First-principles data

Q: What does GGA-PBEsol give for Na9Ga4 (space group Cmcm) (+2% biaxial strain in the (001) plane)?
A: The strain-induced change in total energy is 2.821 meV atom⁻¹ and the average in-plane stress (σ_xx + σ_yy)/2 (tensile > 0) is 0.834 GPa.